Simulation summary

According to PBE0-D3(BJ)//ωB97X-D3(BJ), gaseous CF3SO3H (name: trifluoromethanesulfonic acid) has a vertical ionisation energy (VIE) of 12.37 eV and an adiabatic IP of 11.25 eV.
At the r²SCAN+rVV10//rev-vdW-DF2 level, cleavage of adsorbed SiBr into coadsorbed Br and Si on an Mo(110) surface with a preexisting Si coverage of 14.3 nm⁻² (1.12 nm² cell) (remark: the same calculation in rev-vdW-DF2 missed its lab check on clean surfaces' barriers; the surface itself rearranges; a lower path, on which other bonds change too, may exist; the clean surface's value is doubtful) shows a coverage-induced shift of the transition-state energy from its clean-surface value, both relative to the gas phase of 1.93 eV.
At the ωB97X-D3(BJ) level, gaseous SbH2(NMe2) (name: (dimethylamido)dihydridoantimony) shows a zero-point vibrational energy (ZPVE) of 2.624 eV.
At the scalar-relativistic r²SCAN level, an isolated neutral F–As atom pair (lowest electronic state found, classical scattering by the repulsive part of the potential, by centre-of-mass energy) (remark: not checked against measurements) shows a transport cross-section σtr at E = 100 eV of 2.55 Å², a transport cross-section σtr at E = 300 eV of 1.55 Å², a transport cross-section σtr at E = 1000 eV of 0.733 Å² and a transport cross-section σtr at E = 3000 eV of 0.331 Å².
At the r²SCAN+rVV10 level, Gd-doped antipolar orthorhombic Pbca ZrO2 with 6.25% Gd on the cation sites and 1.56% charge-compensating O vacancies on the O sites (clamped to the polar phase's (111) plane at +2% biaxial strain, in its own lowest orientation, one quasi-random Zr30Gd2O63 cell) shows a Gd effective coordination number of 6.5, a mean bond length around Gd of 2.319 Å, a Zr effective coordination number of 6.7, a mean bond length around Zr of 2.159 Å, an O effective coordination number of 3.4 and a mean bond length around O of 2.164 Å.
According to PBEsol on r²SCAN+rVV10 geometries, a free-standing (001) film of 6 cation layers cut from polar orthorhombic (Pca21) HfO2 (polar axis c, 1×2 cell, with 2 × (OH⁻ added on the positive face and H⁺ added on the negative face), doped with 2 Nd for Hf and 1 O vacancy per 52 Å² cell, dopants in the outermost cation layer at the polarization's negative face) (remark: not checked against measurements; sensitive to the arrangement of H) has a doping-induced shift of the vacuum level at the positive polar face relative to that at the negative polar face of 0.29 eV.
At the ωB97M-V//ωB97X-D3(BJ) level, the gas-phase dissociation ZrCpMe3⁻ → ZrCpMe2⁻ + CH3 (remark: not checked against measurements; a ground state's spin is unsure) shows a fragmentation energy at 0 K of 2.88 eV.
According to r²SCAN on HSE06 geometries, a native gallium interstitial (Ga_i) in cubic gallium(III) phosphide (charge 0, spin 1/2, about Cs symmetry, nucleus: P with 4 Ga at 2.36 to 2.38 Å, 3.45 Å from the atom with the most spin, mean of 2 alike) (remark: this charge is never the stable one; the state is in doubt) has an atomic spin population (Voronoi partitioning) of 0.019 electrons.